compound, symmetry, system, method, remark, result
Ag1 Sc1 Se2(001) slab, P2_12_12_1, 6.5 Å slab, HSE06, -, calculated direct band gap 2.970 eV
Au1 Ga2 Rh1 Sr1, P4/nmm, -, PBEsol, -, second-order elastic constant C33 110.0 GPa; second-order elastic constant C44 33.50 GPa; Poisson's ratio ν_H in the Hill approximation 0.345; longitudinal wave speed c_L in a polycrystal 3.844 km s⁻¹; polycrystalline transverse sound velocity 1.868 km s⁻¹; elastic Debye temperature θ_D 231.2 K
Ir2 Rh3, P-1, "neutral V_Rh (site 3 of 3), 30-atom supercell", PBEsol, doubtful: it relaxed to a cell whose proportions differ from the given one's by over 8%, average DOS within approximately ±0.4 eV of the Fermi level 1.146 states/eV per atom
Cs2 Te3, Cmc2_1, -, r2SCAN, -, unit-cell edge length a 8.710 Å; lattice parameter b 12.34 Å; cell parameter along the c axis 8.753 Å; density 4.577 g/cm^3; mean nearest-neighbor separation 3.222 Å; separation of the closest pair of atoms 2.797 Å